First-principles data

At the r²SCAN level, V10Ge3Si3 [Fmm2] shows an elongation of the equilibrium morphology of 1.06, an ECS flatness of 1.12, a fraction of the Wulff shape covered by the predominant {hkl} family of 28 %, a weighted surface energy of the Wulff shape of 2.116 J m⁻², a 5 nm particle formation energy of -0.281 eV atom⁻¹ and a sphericity Ψ of the equilibrium particle shape of 0.97.

According to GGA-PBEsol, post-perovskite RhCaO3 has a heat of formation of -1.79 eV atom⁻¹.

According to r²SCAN, NbZrB2 [#38] has a density of 6.86 g/cm³, an energy relative to competing phases of 46 meV per atom, a cohesive energy E_c of 6.91 eV atom⁻¹ and a total density of states (TDOS) at E_F of 0.35 per eV per atom.

At the r²SCAN level, a (101) slab of RhYGe [#62] shows a non-dissociative H2 adsorption energy with the r2SCAN functional of -0.18 eV.